First-principles data

Calculations on Rh(111) on CaO(001) (rock salt structure) with r2SCAN+rVV10 with HSE06 band edges yield an electron barrier of 2.78 eV.

Calculations on Mo<sub>2</sub>C on InGaP<sub>2</sub>(110) with r2SCAN yield an interface energy of 1.45 J/m².

With r2SCAN+rVV10, we obtain for P-3m1 ZrSe<sub>2</sub>(0001) deposited on C2/c Nb<sub>2</sub>O<sub>5</sub>(111) a work of separation of 0.33 J/m², a shortest distance across of 2.82 Å and an interface dipole of -0.27 eV.

Calculations on Pt(001)/Bi<sub>2</sub>O<sub>3</sub>(010) with r2SCAN+rVV10 (remark: this method failed a lab check: a work of adhesion's change between two substrates) yield a work of separation of 1.19 J/m², a work of adhesion (at most twice the metal's surface energy) of 1.19 J/m² and a contact angle of 122 degrees.

Calculations on P-4m2 InGaP<sub>2</sub>(112) [zincblende (110)] deposited on Cmc2<sub>1</sub> Bi<sub>2</sub>GeO<sub>5</sub>(110) with r2SCAN+rVV10 yield a work of separation of 1.29 J/m², a shortest distance across of 1.92 Å and an interface dipole of 1.74 eV.

With HSE06 + SOC, we obtain for the AlSb/GaAsSb (Sb fraction 0.9375) heterojunction, (001) orientation, at the in-plane lattice constant of InP<sub>0.5625</sub>Sb<sub>0.4375</sub> an electron barrier from the first layer into the second of -0.666 eV, a hole barrier from the first layer into the second of -0.506 eV, a calculated first layer's gap of 1.541 eV and a calculated second layer's gap of 0.370 eV.

Calculations on F-43m ZnS(110) grown on F-43m AlP(110) with HSE06 yield a valence offset (film less substrate) of -0.72 eV.

Calculations on I4/mmm SrO<sub>2</sub>(001) deposited on I4/mmm Ba<sub>4</sub>Sb<sub>2</sub>O(001) with r2SCAN+rVV10 yield a work of separation of 0.78 J/m², a shortest distance across of 2.07 Å and an interface dipole of -0.26 eV.